First-principles data

| crystal | case | functional | ∫(ρ↑ − ρ↓) dV over the atom's Voronoi cell [electrons] |
|---|---|---|---|
| m-hafnium(IV) oxide | Ta incorporated on the Hf sublattice neighboring S incorporated on the O sublattice, charge 0, spin 1/2, on the O site with 3 Hf at a mean 2.08 Å, about C1 symmetry, nucleus: Ta with 6 O at 2.08 to 2.21 Å and 1 S at 2.32 Å, part of the defect and with the most spin | DD-PBE0 on HSE06 geometries | 0.657 |